Computed values

Q: What does optB88-vdW give for neutral antisite In on the Li sublattice (In_Li) in Li2LuIn intermetallic (space group Fm-3m, No. 225) (vs. pure elements, 32 atoms/cell)?
A: The formation energy is 0.22 eV.